Au1 Ga2 (Fm-3m, no. 225) by WC -> density of states within about 0.2 eV of the Fermi level 0.311 states/eV per atom, mean Fermi velocity 11.25 10⁵ m/s
Ag7MnAs4 (P-42m), at 1 GPa by RPBE -> net moment 0.25 μB/atom
As2 Cr1 Mn1 Ni2 (P-62m, no. 189), under biaxial strain of +1.5% in the (0001) plane by PBEsol -> volume 12.9 Å³/atom
As1 Ga3 N1 P1 (P3m1, no. 156) by LDA -> energy of formation -0.28 eV/atom
S2 Si1 Ti1 (Pmm2, no. 25), uniaxial ε_[100] = +1.5%, ε⊥ = 0 by LDA -> density of states at the Fermi level 0.193 states/eV per atom, mean Fermi velocity 4.290 10⁵ m/s, uniaxial stress, positive in tension 2.304 GPa
N2 P1 V6 (P312, no. 149) by r²SCAN (remark: doubtful: it includes the strain energy of another functional's geometry) -> energy of formation -0.76 eV/atom
In1 Se1, 2D form by PW91 -> electron affinity 4.31 eV
C1 Hf5 N5 Zr1 (Cm, no. 8), uniaxial [001] strain of -1.6% by r²SCAN -> volume 11.7 Å³/atom
B-phase VO₂, under biaxial strain of +1.6% in the (001) plane by PBE -> density of states within about 0.4 eV of the Fermi level 0.427 states/eV per atom, spin polarisation near the Fermi level 93.64 %, largest spin moment on one atom 0.844 μB, energy relative to the unstrained cell 5.551 meV/atom, mean in-plane stress, positive in tension 4.681 GPa
Hf3VC2N2 (P3m1) by r²SCAN (remark: doubtful: it includes the strain energy of another functional's geometry) -> energy of formation -0.83 eV/atom
MnFe2Ni9 (P-3m1), +1.5% biaxial strain in the (0001) plane, other dimensions held by PBEsol -> density of states within about 0.4 eV of the Fermi level 0.849 states/eV per atom, spin polarisation near the Fermi level -37.86 %, largest spin moment on one atom 3.239 μB, energy relative to the unstrained cell 7.581 meV/atom, mean in-plane stress, positive in tension 7.192 GPa
ordered Ta₀.₅Nb₀.₅P (Imm2, no. 44) by PET-OMAD-S (machine-learned potential) -> bulk modulus 189 GPa
BiSb3S6 (R3m) by PBE+D3(BJ) -> calculated smallest direct gap 0.269 eV
Zr2CoNiSi4 (Pm) by PBEsol -> lattice constant a 5.187 Å, lattice constant b 3.692 Å, lattice constant c 6.108 Å, density 5.859 g/cm³, mean distance to the nearest neighbour 2.388 Å, β of the conventional cell 92.19 °
Ca1 Cr1 O2 (P4/mmm, no. 123) by PBE -> density 4.229 g/cm³, mean distance to the nearest neighbour 2.097 Å, lattice constant a 3.910 Å, lattice constant c 3.187 Å, mean distance from the Ca site to its 8 nearest neighbours 2.522 Å
Mo1 Pt2 Y1 (Amm2, no. 38) by SevenNet-0 (machine-learned potential) (remark: doubtful: it relaxed to a cell whose proportions differ from the given one's by over 8%) -> shear modulus (Hill average) 41.87 GPa, Young's modulus (Hill average) 115.7 GPa, Poisson's ratio (Hill average) 0.381, longitudinal speed of sound in a polycrystal 4.137 km/s, transverse speed of sound in a polycrystal 1.813 km/s, elastic Debye temperature 229.5 K